First-principles data

## a-Zr0.6Si0.4O2/GaN heterojunction
r2SCAN with hybrid band edges results
remark: a learned potential made the glass
hole barrier: 1.50 eV

## a-Al0.7Si0.3O0.37N0.86/4H-SiC heterojunction
r2SCAN with hybrid band edges results
remark: a learned potential made the glass
hole barrier: 0.757 eV

## Pt3Be gate electrode on a-ZrO2
r2SCAN with HSE06 band edges results
remark: a learned potential made the glass; doubtful
hole barrier: 2.95 eV

## monolayer Bi2Se3 on Pt(111)
r2SCAN+rVV10 with HSE06 band edges results
remark: this method failed a lab check: a barrier's change between two contacts, against spectra
hole barrier: 1.43 eV